{"compound": "Al(Me-amd) adsorbed on Al-terminated NiAl(100)", "system": "Me-amd: N,N'-dimethylacetamidinate", "method": "RPBE//rev-vdW-DF2", "remark": "the same calculation in rev-vdW-DF2 missed its lab check", "formation energy (reference phases: Al(s), CH4(g), NH3(g), H2(g)) [eV]": 3.85}